[rev-vdW-DF2] cyclo[C(CHCH)CCCHCHCH](ads) + O(ads) → cyclo[C(CHC)CCCHCHCH](ads) + OH(ads) on Mo(321) (remark: not checked against measurements): energy change of the surface reaction, each species adsorbed on its own = 0.28 eV
[RPBE//rev-vdW-DF2] Ru(CO)₂* fragmentation step giving Ru(CO)* + CO* on an Ru(101̄5) slab (remark: this method puts whole depositions too far uphill): energy change of the surface reaction, each species adsorbed on its own = 0.05 eV
[optB88-vdW//r²SCAN+rVV10] a-SiO₂ (4.1 OH/nm²), reaction FC6H4NH2 → C6H5FN* + H* (by N-H scission, opening one of the surface's Si-O bonds), 1.45 nm² periodic slab model (remark: not checked against measurements; one patch of a glass that a learned potential made; the slab has a lower form): reaction energy to the adsorbed products relative to the separated reactants (annealed surface) = -0.56 eV
[HSE06-D3(BJ)//r²SCAN+rVV10] Si(100)-(2×1), with one F on each dimer atom, etch step F(g) → F (on the site's own Ge), with the surface's Si-Si and Ge-F parted (the first reaction of F• near the Ge-Si back bond of (*Si)GeF3; once the site has reacted with 2 F2; Ge in place of the reacting Si atom), 1.18 nm² cell (remark: not checked against measurements): ΔE from the separated reactants to the product = -3.35 eV
[RPBE//rev-vdW-DF2] cyclo[C(CHC)CHCHCHCH](ads) + O(ads) → cyclo[C(CHC)CCHCHCH](ads) + OH(ads) on Ir(111) (remark: not checked against measurements): energy change of the surface reaction, each species adsorbed on its own = 0.78 eV
[optB88-vdW//rev-vdW-DF2] CH₂CCHCCH(a) → CHCCHCCH(a) + H(a) on CoAl(110)-Al/Co (remark: not checked against measurements): energy change of the surface reaction, each species adsorbed on its own = -0.30 eV
[rev-vdW-DF2//r²SCAN+rVV10] pristine C54-TiSi₂(001), reaction H2 → H* + H*, 1.57 nm² periodic slab model (remark: not checked against measurements; the slab has a lower form): reaction energy from the separated reactants to the adsorbed products = -0.45 eV
[optB88-vdW//rev-vdW-DF2] I elimination from adsorbed cyclo[C(CH₂CH₃)(SiI)CHCHCHCH] to adsorbed cyclo[C(CH₂CH₃)(Si)CHCHCHCH] plus adsorbed I on the Si-terminated NiSi₂(111) surface (remark: not checked against measurements): energy change of the surface reaction, each species adsorbed on its own = -0.01 eV